DFT results

compound & symmetry & theory & calculated band gap [eV] \\
\hline
hexagonal Ge1 In1 La1 & P-6m2 & PBE & 0.00 \\